Simulation summary

We ran r²SCAN on the Si(Hf)-V(O) associate in m-hafnium(IV) oxide (charge -2, on the O site with 3 Hf at 2.04 to 2.14 Å) and found that its Bader charge of one O atom 2.0 Å from the defect center is -1.47 e, its Bader charge of one O atom 2.2 Å from the defect center is -1.47 e, its Bader charge of one Hf atom 2.4 Å from the defect center is 2.34 e, its Bader charge of one Hf atom 2.6 Å from the defect center is 2.42 e, its average Bader charge of 3 O atoms 2.9 Å from the defect center is -1.29 e and its average Bader charge of 2 O atoms 3.0 Å from the defect center is -1.34 e.